DFT results

Ba4Cd2BiAs3 [Cm]; r²SCAN+SOC; energy of mixing ΔE_mix (reference states: Ba2CdBi2 and Ba2CdAs2, both in space group Cmc21) 8.533 meV atom⁻¹